{"compound": "RbLuHfO4", "space_group": "R3m", "method": "HSEsol", "magnetic moment [μB/atom]": 0.0}
{"compound": "Li3SbS4", "space_group": "P-43m", "method": "r²SCAN", "rigidity modulus [GPa]": 6, "E [GPa]": 15}